Computed values

Calculations on vanadium at the tin position in BeAg2SnS4 (I-4) (1-in-4 replacement) with MACE-MPA-0 (machine-learned potential) yield an energy of substitution of -0.93 eV. With SevenNet-0 (machine-learned potential), we obtain for an Au$_{Pd}$ center (next to 3 Al and 8 Mg) in Mg$_4$Pd$_2$GaAl (#187) (1 in 8) an energy of substitution of 0.36 eV. With OFR2, we obtain for an Au$_{Mo}$ center in molybdenum diphosphide (MoP$_2$) (#36) (1 in 12) (remark: doubtful: it includes the strain energy of another functional's geometry) an energy of substitution of 3.83 eV. Calculations on a Ge$_{Ga}$ center in Ca$_2$IrGaO$_6$ (#12) (1 in 4) with GGA-PBEsol yield an energy of substitution of 0.09 eV. With GGA-PBEsol, we obtain for a Cl$_{S}$ center in GaPSSe$_3$ (#1) (1 in 6) an energy of substitution of 0.17 eV. With GGA-PBEsol, we obtain for a Mg$_{Na}$ center in NaAgF$_2$ (#166) (1 in 7) an energy of substitution of -1.64 eV. With DFT-LDA, we obtain for a Cr$_{V}$ center in BaV$_2$P$_2$ (#139) (1 in 10) (remark: doubtful: it includes the strain energy of another functional's geometry) an energy of substitution of 0.51 eV. Calculations on a Bi$_{Cd}$ center in K$_2$CaCdSb$_2$ (#115) (1 in 4) with r2SCAN+D4 yield an energy of substitution of 1.45 eV.